Computed values

Formula & Space group & Method & Volume per atom [Å³/atom] \\
\hline
Ge$_{2}$MnZr & Pbam & DFT-r2SCAN & 16 \\